rev-vdW-DF2 gives S3SeSn2 (C2/m) (+1% biaxial strain in the (001) plane) (remark: doubtful) a hole effective mass (harmonic mean over directions) of 0.887 m_e.

rSCAN predicts that Be3MgSe4 (P-43m) (+3% biaxial strain in the (001) plane) has a hole effective mass (harmonic mean over directions) of 0.474 m_e, an E(ε) − E(0) of 10.91 meV/atom and an avg. in-plane stress (+ = tension) of 2.956 GPa.